DFT results

monoclinic CrO4Sr, neutral vacancy on the O sublattice (V_O), site 4e at 0.33 0.6 0.02, O-rich | r2SCAN meta-GGA | E_f 3.15 eV
AuLa3S7Si [P6_3], (10-10) facet, terminated by S over S and La | r2SCAN meta-GGA | surface relaxation Δz of the outer S atoms (relative to the slab center, outward positive) -0.06 Å